Formula, Case, Functional, Remark, Result
gas-phase CoCl2 + (CH3)2NNH2 ⟶ Co(CH3N(CH3)NH)Cl + HCl, -, PW6B95-D3(BJ)//ωB97X-D3(BJ), the same calculation in ωB97M-V missed its lab check on transition metals' reaction enthalpies, enthalpy change from reactants to products at 298 K 61.1 kJ mol⁻¹
reaction of the [Ce(C2O4)(H2O)7]⁺ cation with the C2O4²⁻ dianion in water to produce [Ce(C2O4)2(H2O)4]⁻ plus 3 H2O, "ligand, in any protonation state: oxalate", ωB97M-V/SMD//B3LYP-D4 with 12 explicit outer waters, this method missed its lab check; the method's mean absolute error on like measurements is 2.5 log units, base-10 logarithm of the binding constant K at 25 °C 3.7; standard Gibbs free energy of reaction at 25 °C -21.4 kJ mol⁻¹
V_Se+F near the a-HfO2/1L-WSe2 interface, at a depth of 1.6 Å in single-layer WSe2 from interface 1, r²SCAN+rVV10, one site in one model; one charge is only metastable; includes a wider rearrangement of the stack; its depth differs with its charge; the same calculation in HSE06 missed its lab check, thermodynamic charge transition level ε(-2/-3) relative to the valence band maximum of monolayer WSe2 1.54 eV
crystalline ZnTe (F-43m) containing 6.25 P_Te impurities per hundred Te sites (1.1×10²¹ cm⁻³), "periodic doping, neutral charge state, lattice vectors held at pristine r2SCAN+rVV10 values, SOC off", TASK on r²SCAN geometries, not checked against measurements, "relative band velocity at EF (doped/undoped, with the dopant-array band-folding correction) 0.97; spectral weight of the unfolded band at the Fermi surface 94 %; phosphorus admixture in the band at the Fermi energy 6.5 %; site-projected band weight at the Fermi surface (replaced atom, before doping) 5.1 %"